According to ωB97M-V//ωB97X-D3(BJ), the gas-phase reaction WF5(OH)⁻ → WF4(OH) + F⁻ (remark: not checked against measurements) has a dissociation energy D_0 of 4.18 eV.